First-principles data

Tl2TeCl6 (Fm-3m), +1% uniaxial deformation along [001] by GGA-PBE => directionally averaged hole effective mass (harmonic mean) 4.996 m_0